Compound	Symmetry	Method	Remark	ΔE_f [eV/atom]
TaV2Si3C6	P3m1	DFT-PBE	doubtful: it includes the strain energy of another functional's geometry	-0.02
GeSc2Se2Te2	I-4m2	SevenNet-0 (machine-learned potential)	-	-1.00
tetragonal cadmium diphosphide	-	DFT (r2SCAN)	-	-0.20
SnGeTe2	Cm	DFT-PBE	-	-0.22